Simulation summary

Crystal  Case  Theory  Remark  Result
In dangling bond (backed by two As and two O) with added OH near the interface of Al2O3 on In-terminated InAs(001)  1.0 Å from interface 1 into the InAs, whose upper (001) face is cation-terminated and abuts Al2O3  HISS  one site in one model; the site was built around H, so may be tight; a lower structure may be missing; the passivant also bonds to other atoms; not checked against measurements  binding energy (positive if bound) relative to a free OH radical (Fermi level at the VBM of InAs) 1.65 eV; binding energy (positive if bound) relative to a free OH radical (Fermi level at mid-gap of InAs) 1.92 eV; binding energy (positive if bound) relative to a free OH radical (Fermi level at the CBM of InAs) 2.20 eV
a Ge dangling bond (backed by three Ge) with added OH near the interface of SiO2 on Ge(001)  1.0 Å into the Ge from interface 2  HSE06  one site in one model; the site was built around H, so may be tight; a lower structure may be missing; its depth differs with its charge; not checked against measurements  binding energy (positive if bound) relative to a free OH radical (charge 0 before and after) 3.55 eV; binding energy (positive if bound) relative to a free OH radical (Fermi level at the VBM of Ge) 3.48 eV; binding energy (positive if bound) relative to a free OH radical (Fermi level at mid-gap of Ge) 3.15 eV; binding energy (positive if bound) relative to a free OH radical (Fermi level at the CBM of Ge) 2.82 eV
N dangling bond (backed by three Ga) with added OH near the interface of Si3N4 on the polar faces of GaN  1.0 Å inside GaN from interface 2, Si3N4/GaN on the (000-1) N face  HISS  one site in one model; the site was built around H, so may be tight; a lower structure may be missing; a nearby site is lower; a lower state of another sort isn't counted; its depth differs with its charge; not checked against measurements  binding energy (positive if bound) relative to a free OH radical (charge 0 before and after) 1.99 eV; binding energy (positive if bound) relative to a free OH radical (Fermi level at mid-gap of GaN) 1.75 eV; binding energy (positive if bound) relative to a free OH radical (Fermi level at the CBM of GaN) -0.28 eV
O dangling bond (backed by one Si) with added OH near the interface of SiO2 on Si(001) (model 2)  3.8 angstroms inside the SiO2 (amorphous) from interface 2  HSE06  one site in one model; the site was built around H, so may be tight; a lower structure may be missing; not checked against measurements  binding energy (positive if bound) relative to a free OH radical (charge 0 before and after) 2.01 eV
a C dangling bond (backed by three Si) with added OH near the interface of Al2O3 on 4H-SiC(0001)  1.1 Å into the 4H-SiC from interface 2, the C face, (000-1), of 4H-SiC against Al2O3  HSE06  one site in one model; the site was built around H, so may be tight; a lower structure may be missing; the passivant also bonds to other atoms; its depth differs with its charge; not checked against measurements  binding energy (positive if bound) relative to a free OH radical (charge 0 before and after) 2.75 eV; binding energy (positive if bound) relative to a free OH radical (Fermi level at mid-gap of 4H-SiC) 2.44 eV; binding energy (positive if bound) relative to a free OH radical (Fermi level at the CBM of 4H-SiC) 0.88 eV
As dangling bond (backed by three Ga) with added OH near the interface of HfO2 on GaAs(110)  1.1 Å into GaAs from interface 2, the lower-side (110) GaAs–HfO2 interface  HISS  one site in one model; the site was built around H, so may be tight; a lower structure may be missing; the passivant also bonds to other atoms; its depth differs with its charge; not checked against measurements  binding energy (positive if bound) relative to a free OH radical (charge 0 before and after) 3.05 eV